Calculated properties

MACE-MPA-0 (machine-learned potential) predicts that PdPt4Ni3 (space group I4/mmm) has a lowest Γ-point phonon frequency excluding acoustic modes (imaginary reported as negative) of 75.19 cm^-1.